Computed values

| Compound | Symmetry | Case | Method | Remark | Result |
|---|---|---|---|---|---|
| α-quartz SiO2 | P3221 | Te on O's site, net spin 2 μB at charge +2 and 1 μB at charge +1, in a metastable form at charge +2 | HISS | one vibration describes it poorly; such values missed their lab check | dimensionless Huang–Rhys coupling constant S for the defect relaxing in charge state +2 from its charge +1 geometry 44; ħω_eff, charge state q = +2, along the +2/+1 configuration coordinate 52 meV; dimensionless Huang–Rhys coupling constant S for the defect relaxing in charge state +1 from its charge +2 geometry 45; ħω_eff, charge state q = +1, along the +2/+1 configuration coordinate 31 meV |
| β-Si3N4 | - | (O_N + V_Si) complex, charge -3, Cs symmetry, atom: the defect's O, with 2 Si as neighbours | r²SCAN | further local modes may be missing | on-site IFC along the stiffest principal axis (rest of the lattice fixed) 50.4 eV/Å²; on-site force constant along the intermediate principal axis (all other atoms fixed) 16.0 eV/Å²; self-force constant along the softest principal axis with the rest of the lattice frozen 6.98 eV/Å² |
| amorphous InGaZnO4 with a low mass density of 5.53 g cm⁻³ | - | Zn atom (with a share of the trapped electrons; neighbours O at 1.96, 2.09 and 2.34 Å; nearest metal Zn at 2.49 Å; 2.47 Å from the defect) at interstitial H (charge -1; as a hydroxyl; nearest metals Ga at 2.4 Å, Zn at 2.5 Å, Zn at 2.5 Å, Zn at 2.9 Å and Ga at 3.1 Å) | LAK ΔSCF on r2SCAN geometries | not checked against measurements; a learned potential made the glass; it may ionize in a larger cell; metals trap two of the electrons, and in HSE06 such forms are almost never as stable as charge +1; includes a lasting rearrangement of the glass; without the cell's charged background, about 0.2 eV higher per unit of positive charge | Zn 2p binding energy relative to the average for zinc in the defect-free film -0.22 eV |
| layered hexagonal (held flat) GaN with Lu on 16.7% of the cation sites | - | clamped to the wurtzite phase's (0001) plane at -3% biaxial strain, one quasi-random Ga40Lu8N48 cell | r2SCAN+rVV10 | - | mean Bader charge on Ga atoms 1.62 e; mean Bader charge on Lu atoms 1.98 e; mean Bader charge on N atoms -1.68 e |
| amorphous In-Ga oxide (In:Ga = 2:1) | - | O atom (bonded to 4 In at 2.12 to 2.45 Å), defect-free, quenched sample 1 | r2SCAN with semicore states | such values missed their lab check; a learned potential made the glass | C_Q(¹⁷O) 3.18 MHz |
| (111)-oriented CoSi2–O–CoSi2 sandwich with Si-terminated CaF2-structure leads and 3.3 interlayer atoms per nm² | - | layers listed bottom to top, parallel close-packed rows, the two electrodes aligned | PBEsol + Landauer transport | the same calculation in r2SCAN missed its lab check on sharp joins of pure metals; an idealized interface; may not be converged; a lower structure may exist | specific resistance 1.56 fΩ m²; mean electron reflectivity 56.7 %; areal Landauer conductance 0.3624 ×10¹⁵ S/m² |
| reaction Ir(MeCp)(cod)(g) + 28 HCOOH(g) → Ir(s) + 42 CO(g) + 47/2 H2(g) + 14 H2O(g) | - | cod: 1,5-cyclooctadiene | ωB97M(2) with measured sublimation enthalpies | the same calculation in ωB97M-V missed its lab check | 298 K reaction enthalpy 26.41 eV |
| Ru | P6_3/mmc | randomly located oxygen interstitial defects (O_i), N_defects/N_sites = 3.1/100 | GGA-PBEsol | - | typical spacing from one oxygen atom to the closest other oxygen atom 4.54 Å; typical shortest O–Ru distance for each O atom 1.88 Å; typical spacing from one ruthenium atom to the closest other ruthenium atom 2.58 Å |